Mg2NiSn2 (space group No. 141)
functional: r²SCAN
absorption of a small sphere in water (400 to 700 nm): 19 μm²/μm³
absorption of a small sphere in water (700 to 1350 nm): 3.5 μm²/μm³

HfAuZn (space group No. 187)
functional: r²SCAN
absorption of a small sphere in water (400 to 700 nm): 16 μm²/μm³
absorption of a small sphere in water (700 to 1350 nm): 6.2 μm²/μm³

BaSrCu2Sn4 (space group Amm2)
functional: r²SCAN
absorption of a small sphere in water (400 to 700 nm): 18 μm²/μm³
absorption of a small sphere in water (700 to 1350 nm): 7.5 μm²/μm³

SrMg2Ag3 (space group No. 63)
functional: r²SCAN
absorption of a small sphere in water (400 to 700 nm): 26 μm²/μm³
absorption of a small sphere in water (700 to 1350 nm): 2.9 μm²/μm³

PdCuSn (space group I4mm)
functional: r²SCAN
absorption of a small sphere in water (400 to 700 nm): 23 μm²/μm³
absorption of a small sphere in water (700 to 1350 nm): 3.3 μm²/μm³

Rb3Sr(BO3)2 (space group No. 164)
functional: r²SCAN
absorption of a small sphere in water (400 to 700 nm): 0.07 μm²/μm³
absorption of a small sphere in water (700 to 1350 nm): 6.0 μm²/μm³

Ca3Pt4Si2 (space group C2/m)
functional: r²SCAN
absorption of a small sphere in water (400 to 700 nm): 22 μm²/μm³
absorption of a small sphere in water (700 to 1350 nm): 5.1 μm²/μm³

HfAgAu4 (space group No. 12)
functional: r²SCAN
absorption of a small sphere in water (400 to 700 nm): 14 μm²/μm³
absorption of a small sphere in water (700 to 1350 nm): 8.7 μm²/μm³

LaMg2InSn (space group No. 63)
functional: r²SCAN
absorption of a small sphere in water (400 to 700 nm): 14 μm²/μm³
absorption of a small sphere in water (700 to 1350 nm): 3.5 μm²/μm³

ordered RhIn0.5Ga0.5 (space group No. 123)
functional: r²SCAN
absorption of a small sphere in water (400 to 700 nm): 17 μm²/μm³
absorption of a small sphere in water (700 to 1350 nm): 6.7 μm²/μm³

La2AgC (space group Cmcm)
functional: r²SCAN
absorption of a small sphere in water (400 to 700 nm): 18 μm²/μm³
absorption of a small sphere in water (700 to 1350 nm): 6.2 μm²/μm³

LaNiPdSbAs (space group No. 129)
functional: r²SCAN
absorption of a small sphere in water (400 to 700 nm): 17 μm²/μm³
absorption of a small sphere in water (700 to 1350 nm): 7.4 μm²/μm³

LaYPd5Ga2 (space group No. 123)
functional: r²SCAN
absorption of a small sphere in water (400 to 700 nm): 20 μm²/μm³
absorption of a small sphere in water (700 to 1350 nm): 6.2 μm²/μm³

ScHf4C3N2 (space group R-3m)
functional: r²SCAN
absorption of a small sphere in water (400 to 700 nm): 13 μm²/μm³
absorption of a small sphere in water (700 to 1350 nm): 13 μm²/μm³

Pd2PtAg6 (space group No. 12)
functional: r²SCAN
absorption of a small sphere in water (400 to 700 nm): 22 μm²/μm³
absorption of a small sphere in water (700 to 1350 nm): 5.9 μm²/μm³

MgNi2As (space group No. 63)
functional: r²SCAN
absorption of a small sphere in water (400 to 700 nm): 19 μm²/μm³
absorption of a small sphere in water (700 to 1350 nm): 5.7 μm²/μm³

LaAu4Ge2 (space group No. 65)
functional: r²SCAN
absorption of a small sphere in water (400 to 700 nm): 18 μm²/μm³
absorption of a small sphere in water (700 to 1350 nm): 5.6 μm²/μm³

Mg8AgSn2 (space group C2/m)
functional: r²SCAN
absorption of a small sphere in water (400 to 700 nm): 9.0 μm²/μm³
absorption of a small sphere in water (700 to 1350 nm): 3.4 μm²/μm³

Ca2Zn2Ga (space group No. 12)
functional: r²SCAN
absorption of a small sphere in water (400 to 700 nm): 25 μm²/μm³
absorption of a small sphere in water (700 to 1350 nm): 5.6 μm²/μm³

Mg6Cd2Ga (space group No. 189)
functional: r²SCAN
absorption of a small sphere in water (400 to 700 nm): 6.6 μm²/μm³
absorption of a small sphere in water (700 to 1350 nm): 1.9 μm²/μm³

AuNb2S4 (space group No. 156)
functional: r2SCAN+rVV10
absorption of a small sphere in water (400 to 700 nm): 6.8 μm²/μm³
absorption of a small sphere in water (700 to 1350 nm): 2.7 μm²/μm³

Nb5As4 (space group No. 87)
functional: r²SCAN
absorption of a small sphere in water (400 to 700 nm): 13 μm²/μm³
absorption of a small sphere in water (700 to 1350 nm): 4.9 μm²/μm³

Ba3Cu2Ga2 (space group No. 12)
functional: r²SCAN
absorption of a small sphere in water (400 to 700 nm): 29 μm²/μm³
absorption of a small sphere in water (700 to 1350 nm): 6.2 μm²/μm³

CaCu3Al5 (space group No. 63)
functional: r²SCAN
absorption of a small sphere in water (400 to 700 nm): 12 μm²/μm³
absorption of a small sphere in water (700 to 1350 nm): 4.4 μm²/μm³